DFT results

[r2SCAN+rVV10] Fm-3m TaN(100) on C2/m Sc2Si2O7(010) (remark: this method failed a lab check: work of separation): work of separation = 2.07 J/m^2
[r2SCAN+rVV10] AlAsO4(01-12) [P3121]/GaPO4(10-12) [P3121] interface: work of separation = 1.78 J/m^2, minimum distance across the interface d_min = 1.74 Å, interface dipole (ID) = -0.319 eV
[r2SCAN+rVV10] Pt(100) [Fm-3m]/PdGe(111) [Pnma] interface, fit 3: work of separation = 3.83 J/m^2, minimum distance across the interface d_min = 2.36 Å, work function of the film minus that of the substrate = 1.14 eV
[r2SCAN+rVV10] NaBr(110) [Fm-3m]/Ba2ZnO3(010) [C2/c] interface, fit 2: work of separation = 0.493 J/m^2, minimum distance across the interface d_min = 2.27 Å, interface dipole (ID) = 2.40 eV
[r2SCAN+rVV10] AlF3(10-14) [R-3c]/KZnF3(110) [Pm-3m] interface: work of separation = 1.50 J/m^2, minimum distance across the interface d_min = 1.78 Å, interface dipole (ID) = 3.24 eV
[r2SCAN+rVV10] HfO2(011) [Pbca]/RbHoSe2(10-14) [R-3m] interface: work of separation = 1.27 J/m^2, minimum distance across the interface d_min = 2.18 Å, interface dipole (ID) = 0.155 eV
[r2SCAN+rVV10] PbS(100) [Fm-3m]/SrH2(011) [Pnma] interface: work of separation = 0.640 J/m^2, minimum distance across the interface d_min = 2.28 Å, interface dipole (ID) = 0.634 eV
[r2SCAN+rVV10] AlN(10-10) [P63mc]/TbVO4(110) [I41/amd] interface: work of separation = 1.80 J/m^2, minimum distance across the interface d_min = 1.76 Å, interface dipole (ID) = 0.334 eV
[r2SCAN+rVV10] SrWO4(112) [I41/a]/CaGeN2(110) [I-42d] interface, fit 2: work of separation = 1.20 J/m^2, minimum distance across the interface d_min = 1.88 Å, interface dipole (ID) = 0.983 eV
[r2SCAN+rVV10] Fm-3m ScN(100) on R-3 Y6WO12(01-12): work of separation = 1.05 J/m^2, minimum distance across the interface d_min = 1.99 Å, interface dipole (ID) = -0.266 eV
[r2SCAN+rVV10] MoO3(100) [Pnma]/BaSb2O6(10-12) [P-31m] interface: work of separation = 0.295 J/m^2, minimum distance across the interface d_min = 2.35 Å, interface dipole (ID) = -0.269 eV
[r2SCAN+rVV10] C2/m CuAl(10-1) on Pmc21 AlGaN2(010) [wurtzite (10-10)] (remark: this method failed a lab check: work of separation): work of separation = 2.29 J/m^2